First-principles data

Formula & Symmetry & Method & Remark & Result \\
\hline
AlGa$_2$Hf$_2$(151) surface & Fdd2 & r2SCAN & - & surface formation energy 1.8 J/m2 \\
Mg4Ag3Sn & Im-3m & r2SCAN & - & shear modulus G 21 GPa; Young's modulus E 58 GPa \\
GaCo$_3$Mn$_2$ & Immm & r2SCAN & the magnetic order is undecided & net magnetic moment μ 1.4 Bohr magnetons per atom \\
Ir$_3$Fe$_2$(01-15) surface & R-3m & r2SCAN & - & surface formation energy 2.3 J/m2 \\